calcite-type FeBO₃, silicon substitutional on boron, 25% Si substitution / r²SCAN (remark: not the ground state) / total magnetic moment per cell 19 μB / maximum site-projected spin moment 4.121 μB
β-Si3N4 [P63/m], Sb substituting for Si, 1 in 12 / MS2 (remark: doubtful) / total magnetic moment per cell 0.500 μB / maximum site-projected spin moment 0.091 μB
orthorhombic ordered Sn₀.₁₂₅Si₀.₈₇₅ [Cmm2], neutral copper at an interstitial site, 24-atom supercell / revPBE (remark: doubtful) / total magnetic moment per cell 0.000 μB / maximum site-projected spin moment 0.000 μB
hexagonal BN [P-6m2], sulfur substitutional on nitrogen (site 1 of 2), 1 out of 18 / vdW-DF / total magnetic moment per cell 1 μB
hexagonal CuNa₂LiSe₂ [P-6m2], chlorine substitutional on selenium (next to 3 Li), 12.5% Cl substitution / HSE06 (remark: doubtful) / total magnetic moment per cell 0.499 μB / maximum site-projected spin moment 0.019 μB
tetragonal Al₂MnO₄ [I4₁/amd], lead substitutional on aluminum, 1 out of 8 / r2SCAN+rVV10 (remark: doubtful) / total magnetic moment per cell 0.111 μB / maximum site-projected spin moment 3.961 μB
tetragonal Al₂GaInN₄ [P-42m], neutral indium monovacancy, 32-atom supercell / r2SCAN+rVV10 / total magnetic moment per cell 3 μB / maximum site-projected spin moment 0.511 μB
Mg3CdF8 [P2/m], neutral Mg vacancy (site 2 of 2), 24-atom cell / PBEsol / total magnetic moment per cell 2.001 μB / maximum site-projected spin moment 0.242 μB
monoclinic TaLuO₄ [P2/c], iridium substitutional on tantalum, 1 out of 4 / r²SCAN / total magnetic moment per cell 2 μB / maximum site-projected spin moment 1.140 μB
CaF2 [Pnma], neutral Ca vacancy, 24-atom cell / r²SCAN / total magnetic moment per cell 2 μB / maximum site-projected spin moment 0.366 μB
rhombohedral NbTaLi₂O₆ [R3], neutral fluorine at an interstitial site, 40-atom supercell / mBJ / total magnetic moment per cell 1 μB / maximum site-projected spin moment 0.181 μB
wurtzite AlN [P63mc], neutral N interstitial, under -0.5% of biaxial strain in the (0001) plane, 36-atom cell / WC / total magnetic moment per cell 1 μB / maximum site-projected spin moment 0.221 μB